Calculated properties

[ωB97X-D3(BJ)] reactant complex of the gas-phase abstraction Ru(EtCp)(dmpd) + H → Ru(CH3C(CH2)CHC(CH2)CH2)(EtCp) + H2, doublet; dmpd: 2,4-dimethylpentadienyl: ΔS with respect to the free reactants at 298 K and 1 bar = -87.4 J/(mol K), additional inter-reactant Ru–H bond distance = 1.59 Å, Mayer bond order of the additional Ru–H bond between the two reactants = 0.86, overall charge on the first reactant's atoms by Hirshfeld (stockholder) partitioning = 0.10 e, net unpaired spin population on the atoms from the first reactant = 0.96
[ωB97X-D3(BJ)] reactant complex of the gas-phase reaction Al(CH3CH(CH3)O)(CH3)2 + HOSiH2OSiH2OH → Al(OSiH2OSiH2OH)(CH3)2 + CH3CH(CH3)OH, singlet; second reactant: a molecular model of a pair of neighbouring silanols; surface modeled: silica: ΔS with respect to the free reactants at 298 K and 1 bar = -221.8 J/(mol K), additional inter-reactant Al–O bond distance = 1.98 Å, Mayer bond order of the additional Al–O bond between the two reactants = 0.48, overall charge on the first reactant's atoms by Hirshfeld (stockholder) partitioning = -0.12 e
[ωB97X-D3(BJ)] the reactant complex of the gas-phase abstraction Co(acac)2 + H → Co(CH3C(O)CHC(CH2)O)(acac) + H2, quintet; acac: acetylacetonate: ΔS with respect to the free reactants at 298 K and 1 bar = -47.1 J/(mol K), overall charge on the first reactant's atoms by Hirshfeld (stockholder) partitioning = -0.01 e, net unpaired spin population on the atoms from the first reactant = 3.02
[ωB97X-D3(BJ)] the reactant complex of the gas-phase ligand exchange Al(CH3CH(CH3)O)(CH3)2 + Zn(C2H5)2 → Al(CH3CH(CH3)O)(C2H5)(CH3) + Zn(C2H5)(CH3), singlet: ΔS with respect to the free reactants at 298 K and 1 bar = -209.2 J/(mol K), additional inter-reactant O–Zn bond distance = 1.95 Å, Mayer bond order of the additional O–Zn bond between the two reactants = 0.44, overall charge on the first reactant's atoms by Hirshfeld (stockholder) partitioning = -0.16 e
[ωB97X-D3(BJ)] pre-reaction complex of the gas-phase reaction SiCl(CH3)3 + Si(O)(OSiH3)3 → SiCl(CH2)(CH3)2 + Si(OH)(OSiH3)3, doublet; second reactant: a molecular model of a non-bridging oxygen, which is an Si-O radical; surface modeled: silica: ΔS with respect to the free reactants at 298 K and 1 bar = -190.9 J/(mol K), overall charge on the first reactant's atoms by Hirshfeld (stockholder) partitioning = 0.13 e, net unpaired spin population on the atoms from the first reactant = 0.06
[ωB97X-D3(BJ)] product complex of the gas-phase reaction HfCp2Cl2 + HOSiH2OSiH2OH → Hf(OSiH2OSiH2OH)CpCl2 + CpH, singlet; second reactant: a molecular model of a pair of neighbouring silanols; surface modeled: silica: ΔS with respect to the free reactants at 298 K and 1 bar = -196.5 J/(mol K), additional inter-reactant Hf–O bond distance = 2.35 Å, Mayer bond order of the additional Hf–O bond between the two reactants = 0.32, overall charge on the first reactant's atoms by Hirshfeld (stockholder) partitioning = 0.12 e
[ωB97X-D3(BJ)] the reactant complex of the gas-phase protolysis Ir(C2H4)2Cp + HCOOH → Ir(C2H4)2(HCOO) + CpH, singlet: ΔS with respect to the free reactants at 298 K and 1 bar = -161.6 J/(mol K), overall charge on the first reactant's atoms by Hirshfeld (stockholder) partitioning = 0.06 e
[ωB97X-D3(BJ)] the reactant complex of the gas-phase ligand exchange WOF4 + Zn(C2H5)2 → WO(C2H5)F3 + Zn(C2H5)F, singlet: ΔS with respect to the free reactants at 298 K and 1 bar = -170.0 J/(mol K), overall charge on the first reactant's atoms by Hirshfeld (stockholder) partitioning = -0.08 e
[ωB97X-D3(BJ) (ωB97X-V for some structures)] reactant complex of the gas-phase oxidative addition Ru(cymene) + HCl → RuH(cymene)Cl, triplet; cymene: p-cymene: ΔS with respect to the free reactants at 298 K and 1 bar = -124.9 J/(mol K)
[ωB97X-D3(BJ)] the reactant complex of the gas-phase protolysis SiHCl3 + (CH3)2NNH2 → SiHCl2NHN(CH3)2 + HCl, singlet: ΔS with respect to the free reactants at 298 K and 1 bar = -173.4 J/(mol K), overall charge on the first reactant's atoms by Hirshfeld (stockholder) partitioning = -0.17 e
[ωB97X-D3(BJ)] reactant complex (RC) of the silylation CuCl(g) + SiH2Cl2(g) → Cu(SiHCl2)(g) + HCl(g), spin singlet: ΔS with respect to the free reactants at 298 K and 1 bar = -133.8 J/(mol K), additional inter-reactant Cu–Cl bond distance = 2.21 Å, Mayer bond order of the additional Cu–Cl bond between the two reactants = 0.50, overall charge on the first reactant's atoms by Hirshfeld (stockholder) partitioning = -0.16 e
[ωB97X-D3(BJ)] reactant complex (RC) for the ligand-exchange reaction RhCl(PF3)2 + Zn(C2H5)2 → Rh(C2H5)(PF3)2 + Zn(C2H5)Cl in the gas phase, spin singlet: ΔS with respect to the free reactants at 298 K and 1 bar = -198.4 J/(mol K), additional inter-reactant Rh–C bond distance = 2.45 Å, Mayer bond order of the additional Rh–C bond between the two reactants = 0.25, d(Rh–H) of the shorter extra bond linking the two reactants = 2.05 Å, Mayer bond order of the shorter additional Rh-H bond between the two reactants = 0.16, Rh–H bond length for the longer additional bond between the two reactants = 2.06 Å
[ωB97X-D3(BJ)] product-side complex along the gas-phase abstraction path from RhCl(PF3)2 + SiH3 to Rh(PF3)2 + SiH3Cl, multiplicity: doublet: ΔS with respect to the free reactants at 298 K and 1 bar = -136.8 J/(mol K), additional inter-reactant Rh–Si bond distance = 2.34 Å, Mayer bond order of the additional Rh–Si bond between the two reactants = 0.62, d(Rh–H) of the shorter extra bond linking the two reactants = 1.87 Å, Mayer bond order of the shorter additional Rh-H bond between the two reactants = 0.27, Rh–H bond length for the longer additional bond between the two reactants = 1.90 Å
[ωB97X-D3(BJ)] intermediate of the gas-phase oxidative addition IrCp(CO) + SiH2Cl2 → IrH(SiHCl2)Cp(CO), triplet, with both the old and the new bonds, off the path: ΔS with respect to the free reactants at 298 K and 1 bar = -166.9 J/(mol K), additional inter-reactant Ir–Cl bond distance = 3.05 Å, Mayer bond order of the additional Ir–Cl bond between the two reactants = 0.16, overall charge on the first reactant's atoms by Hirshfeld (stockholder) partitioning = 0.21 e, net unpaired spin population on the atoms from the first reactant = 1.47
[ωB97X-D3(BJ)] reactant complex for gas-phase abstraction from Al(C2H5)3 by CH3 to give Al(C2H4)(C2H5)2 and CH4, multiplicity: doublet: ΔS with respect to the free reactants at 298 K and 1 bar = -121.4 J/(mol K), additional inter-reactant Al–C bond distance = 1.97 Å, Mayer bond order of the additional Al–C bond between the two reactants = 1.09, overall charge on the first reactant's atoms by Hirshfeld (stockholder) partitioning = 0.22 e, net unpaired spin population on the atoms from the first reactant = 0.98
[ωB97X-D3(BJ)] the product complex of the gas-phase ligand exchange ReCl5 + Si2H6 → ReHCl4 + SiH3SiH2Cl, triplet: ΔS with respect to the free reactants at 298 K and 1 bar = -145.9 J/(mol K), additional inter-reactant Re–Si bond distance = 3.07 Å, Mayer bond order of the additional Re–Si bond between the two reactants = 0.19, additional inter-reactant Re–H bond distance = 1.80 Å, Mayer bond order of the additional Re–H bond between the two reactants = 0.39, additional inter-reactant Cl–Si bond distance = 2.82 Å